Calculated properties

Within DFT-HSE06, Br substituting for Cl in a sheet of CdClI (1 in 12) is found to have a computed maximum gap around the Fermi energy of 3.900 eV and a computed energy separation between the highest filled and lowest empty states of 3.900 eV.

Within RS-DDH, a neutral Te-on-Se antisite defect (site 3 of 3) in Pb6Se5Te (Pmmm) (supercell size: 24 atoms) is found to have a computed maximum gap around the Fermi energy of 0.509 eV and a computed energy separation between the highest filled and lowest empty states of 0.509 eV.

Within r²SCAN+SOC, Rb substituting for K in K2HfH6 (P-62m) (16.7% Rb) is found to have a computed maximum gap around the Fermi energy of 4.118 eV and a computed energy separation between the highest filled and lowest empty states of 4.118 eV.

Within r²SCANh, Si on the Ge site in AlGeO5Y (Pbam) (substitution level 1/4) is found to have a computed maximum gap around the Fermi energy of 5.996 eV and a computed energy separation between the highest filled and lowest empty states of 5.996 eV.

HgPo (P3121) was studied in DFT-r2SCAN, where its computed maximum gap around the Fermi energy equals 0.484 eV and its computed energy separation between the highest filled and lowest empty states equals 0.484 eV.

Within DFT-HSE06, Cr substituting for Sn (site 2 of 3) in Sn3GeS3Se5 (P3m1) (1 in 12) is found to have a computed maximum gap around the Fermi energy of 0.433 eV, a computed energy separation between the highest filled and lowest empty states of 0.000 eV, a total spin moment per cell of 2 Bohr magnetons and a largest single-site spin moment (m_max) of 3.091 Bohr magnetons.

Within r²SCAN0, Cu13O26Sc11Ti2 (P1) (pair in the far arrangement) (remark: doubtful) is found to have a computed maximum gap around the Fermi energy of 3.556 eV.

The neutral Te vacancy (site 1 of 3) in Ge4SeTe3 (Cm) (supercell size: 32 atoms) was studied in PBEsol0, where its computed maximum gap around the Fermi energy equals 1.145 eV and its computed energy separation between the highest filled and lowest empty states equals 1.145 eV.

Within PBE0-1/3, Re on the Zn site in GeO3Zn ilmenite (substitution level 1/8) (remark: doubtful) is found to have a computed maximum gap around the Fermi energy of 3.414 eV.

Zn on the Ga site in AlGaIn2S6 (C2/c) (substitution level 1/4) was studied in DFT-HSE06 (remark: doubtful: the run may have ended in a false, metastable or unconverged electronic or spin state), where its computed maximum gap around the Fermi energy equals 2.256 eV and its computed energy separation between the highest filled and lowest empty states equals 0.000 eV.

Within DFT-HSE06, Al3AsP2 (Cmc2_1) is found to have a computed maximum gap around the Fermi energy of 2.581 eV and a computed energy separation between the highest filled and lowest empty states of 2.581 eV.

Si on the P site (next to 4 Al) in Al2GaInP4 (P222_1) (substitution level 1/16) was studied in DFT-HSE06, where its computed maximum gap around the Fermi energy equals 1.557 eV, its computed energy separation between the highest filled and lowest empty states equals 0.000 eV and its largest single-site spin moment (m_max) equals 0.230 Bohr magnetons.

Within DFT-HSE06, Mn on the Sn site in chalcopyrite Sb2SnZn (x_Mn = 10%) is found to have a computed maximum gap around the Fermi energy of 0.279 eV, a total spin moment per cell of 3 Bohr magnetons and a largest single-site spin moment (m_max) of 4.280 Bohr magnetons. Experimentally, undoped Sb2SnZn (chalcopyrite, I-42d) has a band gap of 0.4 eV.

Ge on the Mg site in CMgN2 (R-3m) (substitution level 1/13) was studied in DFT-HSE06, where its computed maximum gap around the Fermi energy equals 4.193 eV and its computed energy separation between the highest filled and lowest empty states equals 4.193 eV.

Within DFT-HSE06, PSr (P-62m) is found to have a computed maximum gap around the Fermi energy of 1.159 eV and a computed energy separation between the highest filled and lowest empty states of 1.159 eV.

Si on the Sb site in Cs2Sb2Sn (C2/c) (substitution level 1/12) was studied in r²SCAN0, where its computed maximum gap around the Fermi energy equals 1.845 eV, its computed energy separation between the highest filled and lowest empty states equals 1.845 eV, its total spin moment per cell equals 1 Bohr magnetons and its largest single-site spin moment (m_max) equals 0.384 Bohr magnetons.

Within r²SCANh, a neutral S vacancy (next to 3 Cd and 1 Zn) in CdZn5S2Se4 (P3m1) (36-atom cell) is found to have a computed maximum gap around the Fermi energy of 2.366 eV and a computed energy separation between the highest filled and lowest empty states of 2.366 eV.

Within BEEF-vdW, Te on the As site (site 6 of 8) in AlAs4Ga3 (P3m1) (substitution level 1/24) is found to have a computed maximum gap around the Fermi energy of 0.439 eV and a computed energy separation between the highest filled and lowest empty states of 0.000 eV. When Ga0.75Al0.25As (alloy, F-43m) is measured, the band gap is 1.81 eV (film, 300 K, direct, reflectivity).

Ce on the Ti site in lithium niobate-type MgO3Ti (substitution level 1/14) was studied in HISS, where its computed maximum gap around the Fermi energy equals 5.285 eV and its computed energy separation between the highest filled and lowest empty states equals 5.285 eV. Experimentally, undoped MgO3Ti (geikielite, R-3) has a band gap of 3.7 eV.

Within MN15, HgMgS3Zn (C2) is found to have a computed maximum gap around the Fermi energy of 3.648 eV and a computed energy separation between the highest filled and lowest empty states of 3.648 eV.

Within HSE12s, a neutral O vacancy (site 6 of 7) in BaCrP2O7 (P-1) (44-atom cell) is found to have a computed maximum gap around the Fermi energy of 4.813 eV, a computed energy separation between the highest filled and lowest empty states of 4.813 eV, a total spin moment per cell of 16 Bohr magnetons and a largest single-site spin moment (m_max) of 3.394 Bohr magnetons.

2H-SnS2 (P-3m1) was studied in r²SCAN+D3(BJ), where its computed maximum gap around the Fermi energy equals 1.758 eV and its computed energy separation between the highest filled and lowest empty states equals 1.758 eV. Experimentally, it has a band gap of 2.2 eV (2H, indirect).

Within r²SCAN+rVV10, a neutral Ga-on-Al antisite defect (site 2 of 6) in Al6GaN8Sc (Pm) (supercell size: 32 atoms) is found to have a computed maximum gap around the Fermi energy of 4.043 eV and a computed energy separation between the highest filled and lowest empty states of 4.043 eV.

Within rVV10, Al on the Ge site (site 2 of 6) in Ge8S3Se3Te2 (Cm) (substitution level 1/16) (remark: doubtful) is found to have a computed maximum gap around the Fermi energy of 0.338 eV.

The neutral As vacancy in Ag3As2CsRb2 (R-3m) (supercell size: 32 atoms) was studied in DFT-HSE06 (remark: doubtful), where its computed maximum gap around the Fermi energy equals 1.363 eV, its total spin moment per cell equals 0.252 Bohr magnetons and its largest single-site spin moment (m_max) equals 0.007 Bohr magnetons.

Tl2SiSe3 (P-1) was studied in HISS, where its computed maximum gap around the Fermi energy equals 2.415 eV and its computed energy separation between the highest filled and lowest empty states equals 2.415 eV. Measurements on Tl2SiSe3 (phase not stated) find a band gap of 2.1 eV.

Within DFT-HSE06, Zn on the Al site (site 2 of 3) in Al5GaSb6 (Pmm2) (substitution level 1/10) is found to have a computed maximum gap around the Fermi energy of 1.355 eV and a computed energy separation between the highest filled and lowest empty states of 0.000 eV.

Fe2SeTe3 (Pm) was studied in DFT-HSE06, where its computed maximum gap around the Fermi energy equals 1.247 eV and its computed energy separation between the highest filled and lowest empty states equals 1.247 eV.

Se substituting for Te (next to 4 Zn) in HgZn2S2Te (P3m1) (1 in 8) was studied in PBEsol0, where its computed maximum gap around the Fermi energy equals 0.672 eV and its computed energy separation between the highest filled and lowest empty states equals 0.672 eV.

InMg2N4Sb (Pmn2_1) was studied in HISS, where its computed maximum gap around the Fermi energy equals 3.159 eV and its computed energy separation between the highest filled and lowest empty states equals 3.159 eV.

Within mBEEF, a neutral H interstitial defect in NiO4Ta (I4_1md) (supercell size: 36 atoms) is found to have a computed maximum gap around the Fermi energy of 0.530 eV and a computed energy separation between the highest filled and lowest empty states of 0.000 eV.

CuLaO2 (P6_3/mmc) was studied in DFT-HSE06, where its computed maximum gap around the Fermi energy equals 3.923 eV and its computed energy separation between the highest filled and lowest empty states equals 3.923 eV.